Within r2SCAN+rVV10 with HSE06 band edges, cubic NdZn(110) on a trigonal Rb₂PtC₂(10-10) substrate (remark: this method failed a lab check: a barrier's change between two metals on one substrate; 4f levels left out) is found to have an n-type barrier height of 0.07 eV and a p-type barrier height of 1.42 eV.
tetragonal CaMoO₄(001) on monoclinic La₂Si₂O₇(011) was studied in r2SCAN+rVV10 with HSE06 band edges, where its ΔEv (film relative to the substrate) equals -0.95 eV and its ΔEc (film relative to the substrate) equals -3.08 eV.
boron replacing silicon at the interface between Pt₂Si(001) and Si(001) (sheet concentration of 1.69×10¹⁴ atoms/cm²) was studied in r²SCAN (remark: the contact is strongly strained; the reference site may not be converged; an idealized interface; this method failed its lab check), where its segregation energy relative to bulk silicon equals -0.42 eV, its ΔE_seg (Pt₂Si bulk → interface) equals -1.27 eV and its transfer energy from bulk Si to bulk Pt₂Si equals 0.85 eV.
cubic PrH₂(111) on a cubic Lu₂O₃(110) substrate was studied in r2SCAN+rVV10 with HSE06 band edges (remark: this method failed a lab check: a barrier's change between two metals on one substrate; 4f levels left out), where its n-type barrier height equals 1.23 eV and its p-type barrier height equals 4.48 eV.
Within r²SCAN, LaPt₂ in contact with AlN(0001) is found to have an interfacial energy per unit area (γ_int) of 1.58 J m⁻².
Sb_Si substitutional impurity at the ZrSi₂(010)∥Si(001) interface (sheet concentration of 1.69×10¹⁴ atoms/cm²) was studied in HSE (remark: an idealized interface; the same calculation in r2SCAN failed its lab check), where its ΔφBn, doped minus clean interface equals -0.04 eV.
Within dielectric-dependent PBE0, the Ta₀.₈Y₀.₂O₂.₃/4H-SiC heterojunction (remark: a learned potential made the glass) is found to have a computed energy gap of the insulator of 5.570 eV.
Within r2SCAN+rVV10 with HSE06 band edges, hexagonal NiSb(10-10) on an orthorhombic NdBO₃(100) substrate (remark: this method failed a lab check: a barrier's change between two metals on one substrate; 4f levels left out) is found to have an n-type barrier height of 2.75 eV and a p-type barrier height of 3.67 eV.
Al substituting for Ga or In at the TiN(001)/In₀.₅Ga₀.₅As(001) interface (sheet concentration of 1.44×10¹⁴ atoms/cm²) was studied in r²SCAN (remark: an idealized interface; this method failed its lab check on Si and Ge), where its energy change on moving the impurity from the main interface site to the In site in the bulk of In₀.₅Ga₀.₅As equals 0.15 eV, its energy change on moving the impurity from the main interface site to the Ga site in the bulk of In₀.₅Ga₀.₅As equals 0.10 eV, its substitutional impurity energy on the gallium site in the sixth atomic plane of In₀.₅Ga₀.₅As, referenced to the principal interface site equals 0.10 eV, its ΔE vs. main interface site (In site, In₀.₅Ga₀.₅As atomic layer 4) equals 0.00 eV, its ΔE vs. main interface site (Ga site, In₀.₅Ga₀.₅As atomic layer 4) equals 0.10 eV and its ΔE (substituting for Ga in In₀.₅Ga₀.₅As atomic layer 2, relative to the main interface site) equals 0.16 eV.
Within r2SCAN+rVV10, Pnma GdGaO3(110) on P212121 ZnO2H2(101) is found to have a W_sep of 1.84 J m⁻², a shortest interatomic distance across the interface of 1.90 Å and an interfacial dipole shift of 0.49 eV.
Within r2SCAN+rVV10, the As(0001)/MoS₂ monolayer contact is found to have a work of adhesion W_adh for rigid separation of 0.276 J m⁻², a height of the monolayer above the substrate surface of 3.375 Å, a contact work function of 4.258 eV and a vacuum level shift on adding the 2D layer of 0.222 eV.
Within r2SCAN+rVV10, cubic TiN(100)/tetragonal Co₂B(110) is found to have a W_sep of 2.96 J m⁻², a shortest interatomic distance across the interface of 1.95 Å and a contact potential difference V_CPD of -2.01 eV.